Calculations on gaseous AsCl2(hmds) (name: (bis(trimethylsilyl)amino)dichloroarsine) with ωB97M-V//ωB97X-D3(BJ) yield a N 2p share of the orbital emptied by vertical ionization of 56 %, a C 2p share of the orbital emptied by vertical ionization of 23 %, a Cl 3p share of the orbital emptied by vertical ionization of 10 % and a root-mean-square radius of the orbital emptied by vertical ionization of 2.2 Å.